1. HfHgSe₂ (#166): HSE06 hybrid DFT calculated least direct gap 0.79 eV